Ti2V4O9 in P-3c1, temperature: 300, grain: 50, mass of: Ti, mass: 17.0; Boltzmann equation in r2SCAN+U, with Ti's mass set to 17; average phonon linewidth-to-frequency ratio at 300 K from the r2SCAN+U Boltzmann transport equation with the mass of one element modified: 0.96 %; fraction of κ_L due to wave-like tunneling at 300 K from the r2SCAN+U Boltzmann transport equation with one element's atomic mass altered: 3.33 %; τ_4ph⁻¹/τ_tot⁻¹ of heat-carrying modes (300 K, BTE, r²SCAN+U, modified mass for one element): 2.4 %; Λ_50 at 300 K (phonon BTE, r2SCAN+U, mass of one element changed): 67.4 nm
MnP-type PtGe; DFT-r2SCAN; ratio of the two largest principal plasma energies (smaller/larger): 0.88; solar absorptance α_s (flat surface): 45 %; plasmonic FOM (−Re ε/Im ε) at 1064 nm: 0.07; reflectance at 1064 nm: 55 %; absolute reflectance anisotropy between polarizations at 1064 nm: 18 points
Ga4SnSb2S in I-42m; DFT-HSE06; computed E_g: 0.75 eV
CrSiSe3 in R-3; r2SCAN+rVV10; r2SCAN BTE mean free path Λ_50 at 50% thermal conductivity accumulation at 300 K: 124.9 nm; τ_4ph⁻¹/τ_tot⁻¹ for heat-carrying modes (r2SCAN-BTE, T = 300 K): 4.0 %
CaLaCrTiO6 in Pc; HSE06, on the structure from r2SCAN; ε_∞: 4.96
LuY3N4 in Cmmm, (201) surface; DFT-r2SCAN; γ_surf: 1.16 J m⁻²
ZrTeS in P-3m1; rev-vdW-DF2; V/N: 25.8 A^3/atom
LiTl5O8 in F-43m; Boltzmann equation in r2SCAN; fraction of the phonon thermal conductivity carried by interband tunneling at 300 K (r2SCAN BTE): 13.19 %; mean relative spectral width of the phonon modes at 300 K from Boltzmann transport theory at the r²SCAN level: 3.94 %
thortveitite-type Cd2As2O7 in C2/m; PBE0; ΔH_f: -1.32 eV/atom
YPt2Zn4 in I4/mmm; DFT-r2SCAN; total magnetic moment per atom: 0.00 μB per atom
Cs2NaAsBr6 in Fm-3m, (331) surface; r2SCAN+rVV10 (remark: perhaps lowered by a distortion); γ_surf: 0.28 J m⁻²
Pt2Au(10-10) slab in P-3m1; DFT-r2SCAN; work function Φ: 5.55 eV
A-site-ordered perovskite SrCu3Sn4O12; r2SCAN+U with independent particles and r2SCAN+U's gap, at 589 nm; double refraction at 589 nm (if that is longer than the direct-gap wavelength): 0.000; n at 589 nm (for ħω < direct E_g): 2.26
Pd8In2Te in P4/mmm; DFT-r2SCAN; ΔH_f: -0.47 eV/atom
Sc2MgGa2 in P4/mbm; r2SCAN with the coupling to phonons; r2SCAN electronic specific heat coefficient γ, including any spin-orbit correction: 10.47 mJ/(mol K²)
Hg2SiF5(1 1 -2) slab in Cm; r2SCAN+rVV10; γ_surf: 0.29 J m⁻²
laitakarite (Bi4Se2S); Meep, on r2SCAN+D4; wire-grid polarisation extinction ratio for 193 nm light: 3.6 dB; wire-grid transmission for the passed polarisation at 193 nm: 18 %
CuBS2 in I-42d; ensemble Monte Carlo (on r2SCAN's valleys corrected by HSE06); electron drift velocity reduction from E_peak to 2E_peak: 13 %; maximum electron drift velocity: 1.55 10⁷ cm/s; field required for 90% of maximum electron velocity: 40 kV/cm; MC-simulated electron mobility μ_n along the applied field: 990 cm2/V·s; ensemble-averaged electron energy at a field strength of 100 kV/cm: 0.252 eV; average electron velocity over the first 50 nm at 100 kV/cm: 1.81 10⁷ cm/s
AuSi in Cmcm; DFT-r2SCAN; rms Fermi velocity: 5.85 10⁵ m/s; intraband plasma frequency for a-axis polarisation: 0.86 eV; plasma frequency along the b axis: 1.38 eV; plasma frequency ω_p along c: 1.48 eV
Sm2O2(CN2) in P-3m1; DFT-r2SCAN; theoretical density: 5.90 g/cc; energy above the convex hull of competing phases: -74 meV per atom
AgMg2GaTe4 in I-42m; r2SCAN+rVV10, harmonic; square root of the one-axis MSD of tellurium atoms at 298 K from vdW-corrected r²SCAN: 0.1279 angstrom
KCo2As2 in I4/mmm; r2SCAN+rVV10, from the Fermi surface; average unscreened plasma frequency: 3.19 eV
Sr2SnSe4 in Ama2; DFT-HSE06; computed E_g: 2.88 eV
rutile-type RuO2; DFT-r2SCAN; theoretical density: 7.03 g/cc; energy above the convex hull of competing phases: -208 meV per atom; atomization energy per atom: 5.19 eV/atom; electronic density of states at the Fermi level N(E_F): 0.38 per eV per atom; vs observed: density = 7.2 g/cm³ (rutile, directly measured density), cohesive energy = 5.02 eV per atom (heats of formation)